First-principles data

crystal, space group, case, functional, static dielectric constant
MgCd2S3, "P3m1, trigonal", "(0001) biaxial strain, ε = -2%", DFT-r2SCAN, 7.8